Calculated properties

With transition-state theory with Eckart tunneling on PBE0-D3(BJ)//ωB97X-D3(BJ), we obtain for the gas-phase oxidative addition Ir(hfac)(CO)2 + N2H4 → Ir(hfac)(NH2)2(CO)2 (hfac: hexafluoroacetylacetonate) (remark: the same calculation in ωB97M-V missed its lab check on rates; spin-contaminated; may be far slower at low pressure) a log10 of the high-pressure-limit rate constant (cm³ molecule⁻¹ s⁻¹) at 100 °C of -39.0, a log10 of the high-pressure-limit rate constant (cm³ molecule⁻¹ s⁻¹) at 200 °C of -33.8, a log10 of the high-pressure-limit rate constant (cm³ molecule⁻¹ s⁻¹) at 300 °C of -30.4 and a log10 of the high-pressure-limit rate constant (cm³ molecule⁻¹ s⁻¹) at 400 °C of -28.0.
Calculations on gas-phase Rh(Me-amd)(CO)2 + O -> Rh(CH3NC(CH2)NCH3)(CO)2 + OH (Me-amd: N,N'-dimethylacetamidinate) with transition-state theory with Eckart tunneling on ωB97M-V//ωB97X-D3(BJ) (remark: not checked against measurements; overstated, as the saddle lies below the reactants) yield a log10 of the high-pressure-limit rate constant (cm³ molecule⁻¹ s⁻¹) at 100 °C of -10.6, a log10 of the high-pressure-limit rate constant (cm³ molecule⁻¹ s⁻¹) at 200 °C of -11.1, a log10 of the high-pressure-limit rate constant (cm³ molecule⁻¹ s⁻¹) at 300 °C of -11.5 and a log10 of the high-pressure-limit rate constant (cm³ molecule⁻¹ s⁻¹) at 400 °C of -11.7.
With transition-state theory with Eckart tunneling on PW6B95-D3(BJ)//ωB97X-D3(BJ), we obtain for the gas-phase abstraction by OH from the cobalt complex Co(tmeda)Cl2, yielding Co(CH3N(CH3)CH2CHN(CH3)CH3)Cl2 and H2O (tmeda: tetramethylethylenediamine) (remark: not checked against measurements; spin-contaminated; part of the path wasn't followed, so the barrier may be higher; a far lower saddle may exist) a log10 of the high-pressure-limit rate constant (cm³ molecule⁻¹ s⁻¹) at 100 °C of -12.7, a log10 of the high-pressure-limit rate constant (cm³ molecule⁻¹ s⁻¹) at 200 °C of -12.7, a log10 of the high-pressure-limit rate constant (cm³ molecule⁻¹ s⁻¹) at 300 °C of -12.7 and a log10 of the high-pressure-limit rate constant (cm³ molecule⁻¹ s⁻¹) at 400 °C of -12.6.
Calculations on the gas-phase protolysis PtH(CH3)2Cp + H2 → PtH2(CH3)Cp + CH4 with transition-state theory with Eckart tunneling on PBE0-D3(BJ)//ωB97X-D3(BJ) (remark: the same calculation in ωB97M-V missed its lab check on rates; part of the path wasn't followed, so the barrier may be higher) yield a log10 of the high-pressure-limit rate constant (cm³ molecule⁻¹ s⁻¹) at 100 °C of -36.5, a log10 of the high-pressure-limit rate constant (cm³ molecule⁻¹ s⁻¹) at 200 °C of -31.4, a log10 of the high-pressure-limit rate constant (cm³ molecule⁻¹ s⁻¹) at 300 °C of -28.0 and a log10 of the high-pressure-limit rate constant (cm³ molecule⁻¹ s⁻¹) at 400 °C of -25.6.
Calculations on the gas-phase ligand-exchange reaction Co(CH2CHCH2)(CO)3 + AlH(CH3)2 → CoH(CO)3 + Al(CH2CHCH2)(CH3)2 with transition-state theory with Eckart tunneling on PBE0-D3(BJ)//ωB97X-D3(BJ) (ωB97X-V for some structures) (remark: not checked against measurements) yield a log10 of the high-pressure-limit rate constant (cm³ molecule⁻¹ s⁻¹) at 100 °C of -21.5, a log10 of the high-pressure-limit rate constant (cm³ molecule⁻¹ s⁻¹) at 200 °C of -20.1, a log10 of the high-pressure-limit rate constant (cm³ molecule⁻¹ s⁻¹) at 300 °C of -19.1 and a log10 of the high-pressure-limit rate constant (cm³ molecule⁻¹ s⁻¹) at 400 °C of -18.3.
With transition-state theory with Eckart tunneling on CCSD(T)//ωB97X-D3(BJ), we obtain for the gas-phase protolysis SiH2Cl2 + CH3C(O)OH → SiH2ClOC(CH3)(O) + HCl (remark: the same calculation in ωB97M-V missed its lab check on rates) a log10 of the high-pressure-limit rate constant (cm³ molecule⁻¹ s⁻¹) at 100 °C of -23.3, a log10 of the high-pressure-limit rate constant (cm³ molecule⁻¹ s⁻¹) at 200 °C of -21.6, a log10 of the high-pressure-limit rate constant (cm³ molecule⁻¹ s⁻¹) at 300 °C of -20.4 and a log10 of the high-pressure-limit rate constant (cm³ molecule⁻¹ s⁻¹) at 400 °C of -19.6.
With transition-state theory with Eckart tunneling on CCSD(T)//ωB97X-D3(BJ), we obtain for the gas-phase ligand-exchange reaction TiH3I + SiH4 → TiH4 + SiH3I (remark: not checked against measurements; its basis overbinds saddles with such heavy atoms, so the barrier is probably too low) a log10 of the high-pressure-limit rate constant (cm³ molecule⁻¹ s⁻¹) at 100 °C of -28.5, a log10 of the high-pressure-limit rate constant (cm³ molecule⁻¹ s⁻¹) at 200 °C of -24.4, a log10 of the high-pressure-limit rate constant (cm³ molecule⁻¹ s⁻¹) at 300 °C of -21.8 and a log10 of the high-pressure-limit rate constant (cm³ molecule⁻¹ s⁻¹) at 400 °C of -19.9.
Calculations on the gas-phase protolysis Pt(CH3)2(cod) + HN(CH3)2 → Pt(N(CH3)2)(CH3)(cod) + CH4 (cod: 1,5-cyclooctadiene) with transition-state theory with Eckart tunneling on r²SCAN-D4//ωB97X-D3(BJ) (remark: the same calculation in ωB97M-V missed its lab check on rates) yield a log10 of the high-pressure-limit rate constant (cm³ molecule⁻¹ s⁻¹) at 100 °C of -34.6, a log10 of the high-pressure-limit rate constant (cm³ molecule⁻¹ s⁻¹) at 200 °C of -30.9, a log10 of the high-pressure-limit rate constant (cm³ molecule⁻¹ s⁻¹) at 300 °C of -28.3 and a log10 of the high-pressure-limit rate constant (cm³ molecule⁻¹ s⁻¹) at 400 °C of -26.4.
With transition-state theory with Eckart tunneling on PBE0-D3(BJ)//ωB97X-D3(BJ), we obtain for the gas-phase reaction CoCp2 + C6H5OH → Co(OC6H5)Cp + CpH (second reactant: a molecular model of a phenolic hydroxyl; surface modeled: an oxidised carbon mask, or a resist) (remark: not checked against measurements; needs a change of spin, so may be far slower; another path, which needs no crossing of spins, may set the rate) a lg(k/cm³ molecule⁻¹ s⁻¹) for reaction on the quartet spin surface at 100 °C and p → ∞ of -20.9, a lg(k/cm³ molecule⁻¹ s⁻¹) for reaction on the quartet spin surface at 200 °C and p → ∞ of -19.6, a lg(k/cm³ molecule⁻¹ s⁻¹) for reaction on the quartet spin surface at 300 °C and p → ∞ of -18.6 and a lg(k/cm³ molecule⁻¹ s⁻¹) for reaction on the quartet spin surface at 400 °C and p → ∞ of -18.0.
Calculations on the gas-phase protolysis Rh(EtCp)(cod) + HCl → Rh(cod)Cl + EtCpH (EtCpH: 1-ethylcyclopentadiene, cod: 1,5-cyclooctadiene) with transition-state theory with Eckart tunneling on PBE0-D3(BJ)//ωB97X-D3(BJ) (remark: the same calculation in ωB97M-V missed its lab check on rates) yield a log10 of the high-pressure-limit rate constant (cm³ molecule⁻¹ s⁻¹) at 100 °C of -22.1, a log10 of the high-pressure-limit rate constant (cm³ molecule⁻¹ s⁻¹) at 200 °C of -20.3, a log10 of the high-pressure-limit rate constant (cm³ molecule⁻¹ s⁻¹) at 300 °C of -19.1 and a log10 of the high-pressure-limit rate constant (cm³ molecule⁻¹ s⁻¹) at 400 °C of -18.2.
With transition-state theory with Eckart tunneling on PBE0-D3(BJ)//ωB97X-D3(BJ), we obtain for the gas-phase protolysis Ru(Me-amd)2(CO)2 + CH3OH → Ru(Me-amd)(CH3O)(CO)2 + HMe-amd (HMe-amd: N,N'-dimethylacetamidine, Me-amd: N,N'-dimethylacetamidinate) (remark: the same calculation in ωB97M-V missed its lab check on rates) a log10 of the high-pressure-limit rate constant (cm³ molecule⁻¹ s⁻¹) at 100 °C of -23.1, a log10 of the high-pressure-limit rate constant (cm³ molecule⁻¹ s⁻¹) at 200 °C of -19.7, a log10 of the high-pressure-limit rate constant (cm³ molecule⁻¹ s⁻¹) at 300 °C of -18.3 and a log10 of the high-pressure-limit rate constant (cm³ molecule⁻¹ s⁻¹) at 400 °C of -17.7.
With transition-state theory with Eckart tunneling on r²SCAN-D4//ωB97X-D3(BJ), we obtain for the gas-phase oxidative addition Ru(C2H5)Cp(CO) + HBr → RuH(C2H5)CpBr(CO) (remark: the same calculation in ωB97M-V missed its lab check on rates; may be far slower at low pressure) a log10 of the high-pressure-limit rate constant (cm³ molecule⁻¹ s⁻¹) at 100 °C of -16.3, a log10 of the high-pressure-limit rate constant (cm³ molecule⁻¹ s⁻¹) at 200 °C of -15.6, a log10 of the high-pressure-limit rate constant (cm³ molecule⁻¹ s⁻¹) at 300 °C of -15.0 and a log10 of the high-pressure-limit rate constant (cm³ molecule⁻¹ s⁻¹) at 400 °C of -14.6.
Calculations on the gas-phase ligand-exchange reaction HfCl4 + SiF4 → HfCl3F + SiClF3 with transition-state theory with Eckart tunneling on PBE0-D3(BJ)//ωB97X-D3(BJ) (remark: not checked against measurements; part of the path wasn't followed, so the barrier may be higher) yield a log10 of the high-pressure-limit rate constant (cm³ molecule⁻¹ s⁻¹) at 100 °C of -23.6, a log10 of the high-pressure-limit rate constant (cm³ molecule⁻¹ s⁻¹) at 200 °C of -21.5, a log10 of the high-pressure-limit rate constant (cm³ molecule⁻¹ s⁻¹) at 300 °C of -20.2 and a log10 of the high-pressure-limit rate constant (cm³ molecule⁻¹ s⁻¹) at 400 °C of -19.2.
Calculations on the gas-phase ligand exchange SiF4 + SiH2I2 → SiF3I + SiH2FI with transition-state theory with Eckart tunneling on CCSD(T)//ωB97X-D3(BJ) (remark: not checked against measurements; its basis overbinds saddles with such heavy atoms, so the barrier is probably too low) yield a log10 of the high-pressure-limit rate constant (cm³ molecule⁻¹ s⁻¹) at 100 °C of -39.8, a log10 of the high-pressure-limit rate constant (cm³ molecule⁻¹ s⁻¹) at 200 °C of -34.4, a log10 of the high-pressure-limit rate constant (cm³ molecule⁻¹ s⁻¹) at 300 °C of -30.8 and a log10 of the high-pressure-limit rate constant (cm³ molecule⁻¹ s⁻¹) at 400 °C of -28.3.
With transition-state theory with Eckart tunneling on ωB97M-V//ωB97X-D3(BJ) (ωB97X-V for some structures), we obtain for the gas-phase ligand-exchange reaction MoO(CH3)2Cl2 + Al(CH3)3 → MoO(CH3)3Cl + Al(CH3)2Cl (remark: not checked against measurements; overstated, as the saddle lies below the reactants) a log10 of the high-pressure-limit rate constant (cm³ molecule⁻¹ s⁻¹) at 100 °C of -13.1, a log10 of the high-pressure-limit rate constant (cm³ molecule⁻¹ s⁻¹) at 200 °C of -13.7, a log10 of the high-pressure-limit rate constant (cm³ molecule⁻¹ s⁻¹) at 300 °C of -14.0 and a log10 of the high-pressure-limit rate constant (cm³ molecule⁻¹ s⁻¹) at 400 °C of -14.3.
With transition-state theory with Eckart tunneling on r²SCAN-D4//ωB97X-D3(BJ), we obtain for the gas-phase reaction of (η5-C5H5)Rh(η2-C2H4)2 with CH3SH to form Rh(C2H4)2(CH3S) and C5H6 (remark: the same calculation in ωB97M-V missed its lab check on rates; part of the path wasn't followed, so the barrier may be higher) a log10 of the high-pressure-limit rate constant (cm³ molecule⁻¹ s⁻¹) at 100 °C of -25.9, a log10 of the high-pressure-limit rate constant (cm³ molecule⁻¹ s⁻¹) at 200 °C of -23.5, a log10 of the high-pressure-limit rate constant (cm³ molecule⁻¹ s⁻¹) at 300 °C of -21.9 and a log10 of the high-pressure-limit rate constant (cm³ molecule⁻¹ s⁻¹) at 400 °C of -20.8.
With transition-state theory with Eckart tunneling on PBE0-D3(BJ)//ωB97X-D3(BJ), we obtain for the gas-phase abstraction Rh(MeCp)(chd) + H → Rh(cyclo[CH2CHCHCHCHCH])(MeCp) + H2 (chd: 1,3-cyclohexadiene) (remark: not checked against measurements) a log10 of the high-pressure-limit rate constant (cm³ molecule⁻¹ s⁻¹) at 100 °C of -10.8, a log10 of the high-pressure-limit rate constant (cm³ molecule⁻¹ s⁻¹) at 200 °C of -10.8, a log10 of the high-pressure-limit rate constant (cm³ molecule⁻¹ s⁻¹) at 300 °C of -10.7 and a log10 of the high-pressure-limit rate constant (cm³ molecule⁻¹ s⁻¹) at 400 °C of -10.7.
Calculations on the gas-phase reaction MoBr4 + CH3OH → Mo(CH3O)Br3 + HBr with transition-state theory with Eckart tunneling on PBE0-D3(BJ)//ωB97X-D3(BJ) (remark: the same calculation in ωB97M-V missed its lab check on rates) yield a log10 of the high-pressure-limit rate constant (cm³ molecule⁻¹ s⁻¹) at 100 °C of -15.5, a log10 of the high-pressure-limit rate constant (cm³ molecule⁻¹ s⁻¹) at 200 °C of -15.1, a log10 of the high-pressure-limit rate constant (cm³ molecule⁻¹ s⁻¹) at 300 °C of -14.8 and a log10 of the high-pressure-limit rate constant (cm³ molecule⁻¹ s⁻¹) at 400 °C of -14.6.
With transition-state theory with Eckart tunneling on PBE0-D3(BJ)//ωB97X-D3(BJ), we obtain for the gas-phase reaction NbCl5 + CH3SH → Nb(CH3S)Cl4 + HCl (remark: the same calculation in ωB97M-V missed its lab check on rates) a log10 of the high-pressure-limit rate constant (cm³ molecule⁻¹ s⁻¹) at 100 °C of -15.2, a log10 of the high-pressure-limit rate constant (cm³ molecule⁻¹ s⁻¹) at 200 °C of -15.0, a log10 of the high-pressure-limit rate constant (cm³ molecule⁻¹ s⁻¹) at 300 °C of -14.8 and a log10 of the high-pressure-limit rate constant (cm³ molecule⁻¹ s⁻¹) at 400 °C of -14.6.
Calculations on the gas-phase silylation Hf(N(CH3)2)4 + Si2H6 → Hf(N(CH3)2)3(SiH3) + SiH3N(CH3)2 with transition-state theory with Eckart tunneling on ωB97M-V//ωB97X-D3(BJ) (remark: not checked against measurements) yield a log10 of the high-pressure-limit rate constant (cm³ molecule⁻¹ s⁻¹) at 100 °C of -23.9, a log10 of the high-pressure-limit rate constant (cm³ molecule⁻¹ s⁻¹) at 200 °C of -22.3, a log10 of the high-pressure-limit rate constant (cm³ molecule⁻¹ s⁻¹) at 300 °C of -21.2 and a log10 of the high-pressure-limit rate constant (cm³ molecule⁻¹ s⁻¹) at 400 °C of -20.4.
Calculations on the gas-phase reaction B(CH3)3 + PH3 → CH3B(CH3)PH2 + CH4 with transition-state theory with Eckart tunneling on PBE0-D3(BJ)//ωB97X-D3(BJ) (remark: the same calculation in ωB97M-V missed its lab check on rates) yield a log10 of the high-pressure-limit rate constant (cm³ molecule⁻¹ s⁻¹) at 100 °C of -27.5, a log10 of the high-pressure-limit rate constant (cm³ molecule⁻¹ s⁻¹) at 200 °C of -24.6, a log10 of the high-pressure-limit rate constant (cm³ molecule⁻¹ s⁻¹) at 300 °C of -22.7 and a log10 of the high-pressure-limit rate constant (cm³ molecule⁻¹ s⁻¹) at 400 °C of -21.3.
Calculations on the reaction Rh(hfac)(CO)2 + HCOOH → Rh(HCOO)(CO)2 + Hhfac in the gas phase (Hhfac: hexafluoroacetylacetone (enol), hfac: hexafluoroacetylacetonate) with transition-state theory with Eckart tunneling on ωB97M-V//ωB97X-D3(BJ) (remark: this method missed its lab check on rates; part of the path wasn't followed, so the barrier may be higher) yield a log10 of the high-pressure-limit rate constant (cm³ molecule⁻¹ s⁻¹) at 100 °C of -16.8, a log10 of the high-pressure-limit rate constant (cm³ molecule⁻¹ s⁻¹) at 200 °C of -16.1, a log10 of the high-pressure-limit rate constant (cm³ molecule⁻¹ s⁻¹) at 300 °C of -15.7 and a log10 of the high-pressure-limit rate constant (cm³ molecule⁻¹ s⁻¹) at 400 °C of -15.4.
With transition-state theory with Eckart tunneling on PBE0-D3(BJ)//ωB97X-D3(BJ), we obtain for the gas-phase ligand-exchange reaction WHF5 + AlH3 → WH2F4 + AlH2F (remark: not checked against measurements; in ωB97M-V at 300 °C it's limited by collisions, so only an upper bound; one step's saddle wasn't found in DFT; overstated, as the saddle lies below the reactants; the pair may be trapped as a complex) a log10 of the high-pressure-limit rate constant (cm³ molecule⁻¹ s⁻¹) at 100 °C of -9.4, a log10 of the high-pressure-limit rate constant (cm³ molecule⁻¹ s⁻¹) at 200 °C of -9.3, a log10 of the high-pressure-limit rate constant (cm³ molecule⁻¹ s⁻¹) at 300 °C of -9.3 and a log10 of the high-pressure-limit rate constant (cm³ molecule⁻¹ s⁻¹) at 400 °C of -9.2.
Calculations on the gas-phase ligand exchange Ta(N(CH3)2)5 + BH3 → TaH(N(CH3)2)4 + BH2N(CH3)2 with transition-state theory with Eckart tunneling on PW6B95-D3(BJ)//ωB97X-D3(BJ) (remark: not checked against measurements; in ωB97M-V at 300 °C it's limited by collisions, so only an upper bound; overstated, as the saddle lies below the reactants) yield a log10 of the high-pressure-limit rate constant (cm³ molecule⁻¹ s⁻¹) at 100 °C of -9.2, a log10 of the high-pressure-limit rate constant (cm³ molecule⁻¹ s⁻¹) at 200 °C of -9.2, a log10 of the high-pressure-limit rate constant (cm³ molecule⁻¹ s⁻¹) at 300 °C of -9.1 and a log10 of the high-pressure-limit rate constant (cm³ molecule⁻¹ s⁻¹) at 400 °C of -9.1.